* aqueous-phase Si–N bond breaking by HF in silicon nitride modeled by the SiF<sub>3</sub>-N(SiH<sub>3</sub>)<sub>2</sub> cluster, 4 additional explicit H₂O, etchant at 1 mol L⁻¹, associative reaction path: r2SCAN-D4/SMD//B3LYP-D4 (remark: this method missed its lab check) relative Gibbs energy of the pre-reactive complex (25 °C, separated reactants as zero) 32.4 kJ mol⁻¹, relative free energy ΔG of the adduct IM1 at 25 °C (separated reactants taken as zero) -11.0 kJ mol⁻¹, Gibbs free energy of the second transition state (H transfer) relative to the separated reactants at 25 °C 11.2 kJ mol⁻¹, Gibbs free energy change from the separated reactants to the second intermediate, an adduct, at 25 °C 6.1 kJ mol⁻¹, Gibbs energy of the third activated complex (Si-O bond forming) minus the summed Gibbs energies of the individual reactants at 25 °C 17.8 kJ mol⁻¹, free energy of adduct intermediate IM3 with respect to the isolated reactants at 25 °C -31.5 kJ mol⁻¹
* HF<sub>2</sub>⁻/NH<sub>4</sub>⁺ attack on the Si–N bond of Si(OSiH<sub>3</sub>)<sub>2</sub>(NH<sub>2</sub>)–NHSiH<sub>3</sub> (SiON cluster model) in water, 3 extra explicit H2O, [preassociated etchant] = 1 M, associative mechanism: ωB97M-V/SMD//B3LYP-D4 (remark: this method missed its lab check) relative Gibbs energy of the pre-reactive complex (25 °C, separated reactants as zero) 27.7 kJ mol⁻¹, first transition-state free energy referenced to the reactants at infinite separation (silicon–fluorine bond formation, 25 °C) 28.9 kJ mol⁻¹, relative free energy ΔG of the adduct IM1 at 25 °C (separated reactants taken as zero) -25.0 kJ mol⁻¹, Gibbs energy at 25 °C of the second transition state, where the silicon–fluorine bond forms, referenced to infinitely separated reactants 6.9 kJ mol⁻¹, Gibbs free energy change from the separated reactants to the second intermediate, an adduct, at 25 °C -25.3 kJ mol⁻¹, Gibbs free energy of TS3 (H transfer) relative to the separated reactants at 25 °C -20.5 kJ mol⁻¹
* aqueous hydrolysis by water of the Ti-O bond in the titanium silicate cluster model Ti(OSiH<sub>3</sub>)<sub>2</sub>(OH)-OSiH<sub>3</sub>, hydrolysis pathway, in pure water, 3 extra water molecules treated explicitly: ωB97M-V/SMD//B3LYP-D4 (remark: this method missed its lab check; includes the metal's uptake of water; the metal may hold too few waters; forms with a further bridge, which can be much lower, were left out) relative Gibbs energy of the pre-reactive complex (25 °C, separated reactants as zero) 19.7 kJ mol⁻¹, free energy barrier to Ti–O bond breaking measured from the isolated reactants at 25 °C 50.2 kJ mol⁻¹, ΔG of the product complex vs. separated reactants (25 °C) 29.4 kJ mol⁻¹
* aqueous oxidation of the Si-As bond of SiH2(OH)-AsH2 (a cluster model of arsenic-doped silicon) by peracetic acid with HF, multi-step oxidation pathway, 3 extra explicit waters, 1 mol L⁻¹ pre-associated etchant: r2SCAN-D4/SMD//B3LYP-D4 (remark: this method missed its lab check) relative Gibbs energy of the pre-reactive complex (25 °C, separated reactants as zero) 12.5 kJ mol⁻¹, G<sub>rel</sub> of the Si–O bond-forming, H-transfer transition state TS1 (25 °C, zero at separated reactants) 57.0 kJ mol⁻¹, ΔG(INT) vs. separated reactants (adduct, 25 °C) 54.6 kJ mol⁻¹, Gibbs energy of the second transition state relative to the separated reactants, As-O forms, Si-As breaks, O-O breaks and 2 H transfers, 25 °C 43.8 kJ mol⁻¹, ΔG of the product complex vs. separated reactants (25 °C) -371.2 kJ mol⁻¹